Simulation summary

r²SCAN+rVV10 run on α-cristobalite SiO2(101) with 4.9 single silanols per nm², band of the O-H stretch of weakly hydrogen-bonded OH bonded to Si (the lower in wavenumber of 2 such; 2 modes per cell) at the reacting site before the step O-H* + HfCl4 → O-HfCl3* + HCl, 1.6 nm² cell (remark: not checked against measurements) finished: I_IR per cell (E ⊥ surface) = 37 km/mol